First-principles data

Formula	Case	Method	Mixing energy relative to isostructural Al₂SeS and Ga₂SeS sheets [meV atom⁻¹]
Al3 Ga1 S2 Se2	sheet	CHGNet 0.3.0 (machine-learned potential)	6.324